{"formula": "triclinic Na2Ni3O5", "sg": "P-1", "xc": "Boltzmann equation in r2SCAN+U", "r2SCAN+U coherence fraction κ_C/(κ_P + κ_C) at room temperature [%]": 5.33, "mean relative phonon linewidth at room temperature (r2SCAN+U) [%]": 1.3}
{"formula": "orthorhombic BeGa2O4", "sg": "Pnma", "xc": "Boltzmann equation in r2SCAN+U", "r2SCAN+U coherence fraction κ_C/(κ_P + κ_C) at room temperature [%]": 4.97, "κ_lat anisotropy ratio (max/min) at room temperature from BTE calculations using r2SCAN with a Hubbard U correction": 1.96, "lattice thermal conductivity along the least conductive direction at room temperature (BTE, r2SCAN+U) [W/m-K]": 7.25, "mean relative phonon linewidth at room temperature (r2SCAN+U) [%]": 1.6, "average lattice thermal conductivity at room temperature from the Boltzmann transport equation with r2SCAN+U [W/m-K]": 10.79}
{"formula": "triclinic MnTaO4", "sg": "P-1", "xc": "Boltzmann equation in r2SCAN+U", "r2SCAN+U coherence fraction κ_C/(κ_P + κ_C) at room temperature [%]": 4.3, "mean relative phonon linewidth at room temperature (r2SCAN+U) [%]": 1.6}
{"formula": "trigonal MgNi2F6", "sg": "P-31m", "xc": "Boltzmann equation in r2SCAN+U", "r2SCAN+U coherence fraction κ_C/(κ_P + κ_C) at room temperature [%]": 3.42, "mean relative phonon linewidth at room temperature (r2SCAN+U) [%]": 1.2}
{"formula": "triclinic SrNb4VO12", "sg": "P1", "xc": "Boltzmann equation in r2SCAN+U", "r2SCAN+U coherence fraction κ_C/(κ_P + κ_C) at room temperature [%]": 17, "mean relative phonon linewidth at room temperature (r2SCAN+U) [%]": 2.8}
{"formula": "pyrophanite (MnTiO3)", "sg": "R-3", "xc": "Boltzmann equation in r2SCAN+U", "r2SCAN+U coherence fraction κ_C/(κ_P + κ_C) at room temperature [%]": 6.02, "mean relative phonon linewidth at room temperature (r2SCAN+U) [%]": 2.5}
{"formula": "monoclinic ZnNi4O5", "sg": "C2/m", "xc": "Boltzmann equation in r2SCAN+U", "r2SCAN+U coherence fraction κ_C/(κ_P + κ_C) at room temperature [%]": 3.2, "mean relative phonon linewidth at room temperature (r2SCAN+U) [%]": 2.1}
{"formula": "triclinic PtVO3", "sg": "P-1", "xc": "Boltzmann equation in r2SCAN+U", "r2SCAN+U coherence fraction κ_C/(κ_P + κ_C) at room temperature [%]": 2.93, "mean relative phonon linewidth at room temperature (r2SCAN+U) [%]": 2.5}
{"formula": "monoclinic BaV4O9", "sg": "P2/c", "xc": "Boltzmann equation in r2SCAN+U", "r2SCAN+U coherence fraction κ_C/(κ_P + κ_C) at room temperature [%]": 11.67, "mean relative phonon linewidth at room temperature (r2SCAN+U) [%]": 1.8}